DFT results

Compound  Symmetry  Method  Result
cadmium telluromolybdate (CdMoTeO₆)  P4̄2₁m  r2SCAN+rVV10  mean Bader charge on cadmium atoms 1.40 e; mean Bader charge on molybdenum atoms 2.71 e; mean Bader charge on tellurium atoms 2.48 e; mean Bader charge on oxygen atoms -1.10 e
Y2MoO6  C2/c  r2SCAN  mean Bader charge on yttrium atoms 2.28 e; mean Bader charge on molybdenum atoms 2.81 e; mean Bader charge on oxygen atoms -1.23 e
Ta3W  Cm  r2SCAN  mean Bader charge on tantalum atoms 0.25 e; mean Bader charge on tungsten atoms -0.74 e
MgIn4Ga  Pmmm  r2SCAN  mean Bader charge on magnesium atoms 1.43 e; mean Bader charge on indium atoms -0.32 e; mean Bader charge on gallium atoms -0.17 e
CaMgIr  Pnma  r2SCAN  mean Bader charge on calcium atoms 1.31 e; mean Bader charge on magnesium atoms 1.47 e; mean Bader charge on iridium atoms -2.78 e
Na₄WO₂N₂  P1̄  r2SCAN  mean Bader charge on sodium atoms 0.86 e; mean Bader charge on tungsten atoms 2.49 e; mean Bader charge on oxygen atoms -1.34 e; mean Bader charge on nitrogen atoms -1.62 e
SrLaAsO  Pmc2₁  r2SCAN+rVV10  mean Bader charge on strontium atoms 1.49 e; mean Bader charge on lanthanum atoms 1.80 e; mean Bader charge on arsenic atoms -1.84 e; mean Bader charge on oxygen atoms -1.44 e
Y₂ScZnC  P4/mmm  r2SCAN  mean Bader charge on yttrium atoms 1.58 e; mean Bader charge on scandium atoms 1.45 e; mean Bader charge on zinc atoms -2.18 e; mean Bader charge on carbon atoms -2.42 e
MnNi₂Ga₂  P3̄m1  r2SCAN  mean Bader charge on manganese atoms 0.69 e; mean Bader charge on nickel atoms -0.58 e; mean Bader charge on gallium atoms 0.24 e
Ba₄Y₂Cu₅FeO₁₄  Cmmm  r2SCAN+U  mean Bader charge on barium atoms 1.56 e; mean Bader charge on yttrium atoms 2.25 e; mean Bader charge on copper atoms 1.11 e; mean Bader charge on iron atoms 1.42 e; mean Bader charge on oxygen atoms -1.26 e
BaPt5Sn3  Cmcm  r2SCAN  mean Bader charge on barium atoms 1.38 e; mean Bader charge on platinum atoms -0.78 e; mean Bader charge on tin atoms 0.84 e
La₄Cu₃Sb₈  P4̄m2  r2SCAN+rVV10  mean Bader charge on lanthanum atoms 1.51 e; mean Bader charge on copper atoms -0.16 e; mean Bader charge on antimony atoms -0.69 e
Zn₃PI₃  Pm  r2SCAN+rVV10  mean Bader charge on zinc atoms 0.72 e; mean Bader charge on phosphorus atoms -0.86 e; mean Bader charge on iodine atoms -0.44 e
LiTl₂AsI₆  R3  r2SCAN+rVV10  mean Bader charge on lithium atoms 0.91 e; mean Bader charge on thallium atoms 0.65 e; mean Bader charge on arsenic atoms 0.68 e; mean Bader charge on iodine atoms -0.48 e
C9H9ClO3  P21  r2SCAN+rVV10  mean Bader charge on carbon atoms 0.30 e; mean Bader charge on hydrogen atoms 0.13 e; mean Bader charge on oxygen atoms -1.21 e; mean Bader charge on chlorine atoms -0.28 e
MnRh₄Zn₅  C2/m  r2SCAN  mean Bader charge on manganese atoms 0.78 e; mean Bader charge on rhodium atoms -0.62 e; mean Bader charge on zinc atoms 0.34 e
Sr₂Pt₄Ga₃P  P4̄m2  r2SCAN  mean Bader charge on strontium atoms 1.44 e; mean Bader charge on platinum atoms -1.05 e; mean Bader charge on gallium atoms 0.53 e; mean Bader charge on phosphorus atoms -0.26 e
Pd8GaGe2  C2/m  r2SCAN  mean Bader charge on palladium atoms -0.22 e; mean Bader charge on gallium atoms 0.64 e; mean Bader charge on germanium atoms 0.54 e
NdPt  Pnma  r2SCAN  mean Bader charge on neodymium atoms 1.55 e; mean Bader charge on platinum atoms -1.55 e
ScCuSi  P6̄2m  r2SCAN  mean Bader charge on scandium atoms 1.54 e; mean Bader charge on copper atoms -0.38 e; mean Bader charge on silicon atoms -1.16 e
LaI₄  P1̄  r2SCAN+rVV10  mean Bader charge on lanthanum atoms 1.86 e; mean Bader charge on iodine atoms -0.46 e
Fe3Al4  C2/m  r2SCAN  mean Bader charge on iron atoms -1.78 e; mean Bader charge on aluminum atoms 1.34 e
Pr₂Fe₁₇C₃  R3̄m  r2SCAN  mean Bader charge on praseodymium atoms 1.58 e; mean Bader charge on iron atoms 0.06 e; mean Bader charge on carbon atoms -1.39 e
K3Ni2O4  P21/m  r2SCAN+U  mean Bader charge on potassium atoms 0.82 e; mean Bader charge on nickel atoms 1.06 e; mean Bader charge on oxygen atoms -1.15 e
C₁₀H₄Fe₂O₇S  P1̄  r2SCAN+rVV10  mean Bader charge on iron atoms 0.85 e; mean Bader charge on hydrogen atoms 0.06 e; mean Bader charge on carbon atoms 0.66 e; mean Bader charge on oxygen atoms -1.19 e; mean Bader charge on sulfur atoms -0.26 e
tellurium dioxide (TeO₂)  Pnma  r2SCAN+rVV10  mean Bader charge on tellurium atoms 2.41 e; mean Bader charge on oxygen atoms -1.21 e
MnPS₄  P1̄  r2SCAN+rVV10  mean Bader charge on manganese atoms 1.32 e; mean Bader charge on phosphorus atoms 1.55 e; mean Bader charge on sulfur atoms -0.72 e
C₈H₆Br₂HgN₄  P2₁/c  r2SCAN+rVV10  mean Bader charge on mercury atoms 0.80 e; mean Bader charge on carbon atoms 0.56 e; mean Bader charge on nitrogen atoms -1.28 e; mean Bader charge on hydrogen atoms 0.12 e; mean Bader charge on bromine atoms -0.44 e
LaFeCoAs₂  I4̄m2  r2SCAN  mean Bader charge on lanthanum atoms 1.52 e; mean Bader charge on iron atoms 0.39 e; mean Bader charge on cobalt atoms 0.12 e; mean Bader charge on arsenic atoms -1.01 e
orthorhombic antimony trisulfide  -  r2SCAN+rVV10  mean Bader charge on antimony atoms 1.28 e; mean Bader charge on sulfur atoms -0.85 e
LaPd₂AlSn  P4/nmm  r2SCAN  mean Bader charge on lanthanum atoms 1.61 e; mean Bader charge on palladium atoms -1.58 e; mean Bader charge on aluminum atoms 1.50 e; mean Bader charge on tin atoms 0.06 e
HoCuGe  P6₃/mmc  r2SCAN  mean Bader charge on holmium atoms 1.64 e; mean Bader charge on copper atoms -0.47 e; mean Bader charge on germanium atoms -1.17 e